DFT results

According to r²SCAN+rVV10, Re substituting for Ge in MgLa2GeO6 in R-3 (1 in 4) has a substitution energy of 1.69 eV.
At the hybrid DFT (HSE06) level, the Zr_Ta defect in Hf2MoSi2Ta in Pmc21 (substituted fraction x = 1/4) shows a substitution energy of 0.46 eV.
At the r²SCAN+D3(BJ)-ATM level, Ag substituting for In (6-fold site) in Sr2In in P31m (1 in 9) shows a substitution energy of 0.75 eV.
At the SevenNet-l3i5 (machine-learned potential) level, the Si_Al defect (4-fold site) in Al2C5Hf2Zr2 in Cm (substituted fraction x = 1/6) shows a substitution energy of 0.41 eV.
According to hybrid DFT (HSE06), the Pt_Au defect in Au2Sn3 in R-3c (substituted fraction x = 1/12) has a substitution energy of -1.19 eV.
According to DFT-PBEsol, the Hf_Ca defect in Ba2CaMg3 in P4/mmm (substituted fraction x = 1/4) has a substitution energy of 1.44 eV.
According to MACE-MPA-0 (machine-learned potential), the Pb_As defect in As2Pd7Te2Zn in I4/mmm (substituted fraction x = 1/4) has a substitution energy of 0.70 eV.
At the hybrid DFT (HSE06) level, the Ru_Zn defect (site 3 of 3) in tetragonal P2Zn3 (substituted fraction x = 1/24) (remark: doubtful: it includes the strain energy of another functional's geometry) shows a substitution energy of 1.86 eV.
According to r²SCAN+rVV10, the Sb_Te defect in ordered Cd0.75Hg0.25Te in I-42m (substituted fraction x = 1/16) (remark: doubtful: it includes the strain energy of another functional's geometry) has a substitution energy of 1.50 eV.
At the DFT (r2SCAN) level, the P_As defect (site 2 of 2) in As3GeLa6S2 in P-1 (substituted fraction x = 1/9) shows a substitution energy of 0.00 eV.
According to DFT (LDA), the Ta_Sr defect in tetragonal perovskite HfO3Sr (substituted fraction x = 1/8) (remark: doubtful: it includes the strain energy of another functional's geometry) has a substitution energy of 7.57 eV.
At the PET-OMAD-S (machine-learned potential) level, As substituting for Ge in Y3Al4Ge2 in P31m (1 in 6) shows a substitution energy of -0.35 eV.
According to AM05, the Bi_As defect in As2FeLiO7 in C2 (substituted fraction x = 1/6) (remark: doubtful: it includes the strain energy of another functional's geometry) has a substitution energy of 1.96 eV.
At the DFT-PBEsol level, the Re_Bi defect in Bi4O12Si3 in I-43d (substituted fraction x = 1/8) shows a substitution energy of 3.91 eV.
At the DFT (r2SCAN) level, the In_Pd defect in La2O5Pd2 in P42/m (substituted fraction x = 1/8) shows a substitution energy of -0.33 eV.
According to DFT (r2SCAN), the Ag_Cu defect in stannite Cu2S4SnZn (substituted fraction x = 1/10) has a substitution energy of 0.47 eV.